- NbW (Pm-3m): rMS-RPBEl DOS within ~0.2 eV of E_F 0.614 states/eV per atom, mean magnitude of the group velocity on the Fermi surface 7.950 10⁵ m/s, relative energy E_rel (reference: Cmmm structure) 4.48 meV atom⁻¹
- hexagonal SrCdSi (P63/mmc): r2SCAN DOS within ~0.2 eV of E_F 0.161 states/eV per atom
- tetragonal AuInAg2 (P4/mmm): rSCAN DOS within ~0.2 eV of E_F 0.257 states/eV per atom
- tetragonal Y2PdAg (P4/mmm), -1% biaxial strain in the (110) plane: r²SCAN+SOC (remark: doubtful) DOS within ~0.2 eV of E_F 0.719 states/eV per atom, mean magnitude of the group velocity on the Fermi surface 5.184 10⁵ m/s
- tetragonal AgCu7 (P4/mmm): OFR2 DOS within ~0.2 eV of E_F 0.295 states/eV per atom
- orthorhombic Ta2NbAsB2 (Amm2), on the lattice of Ta2NbAsP2: r²SCAN+D3(BJ) DOS within ~0.2 eV of E_F 0.660 states/eV per atom
- trigonal NbSnPtS6 (P3m1): r2SCAN DOS within ~0.2 eV of E_F 0.255 states/eV per atom
- tetragonal LaTiCu2Ga (I-4m2): HISS (remark: doubtful: it relaxed to a cell whose proportions differ from the given one's by over 8%) DOS within ~0.2 eV of E_F 0.451 states/eV per atom